DFT results

crystal, symmetry, functional, computed bandgap energy [eV]
As3B4GaPSb, P1, DSH, 1.49